Calculated properties

r²SCAN run on HfZrO₄ (hafnium zirconate) (Pc, monoclinic), carbon dopant on an oxygen site (C_O), polar orthorhombic phase, Hf and Zr in alternate (001) planes, charge +3, at a 4-fold site of O, C1 symmetry finished: interatomic distance d_C–O from the defect C, averaged over 2 adjacent O atoms = 1.394 Å, total spin moment m_spin = 1 μ_B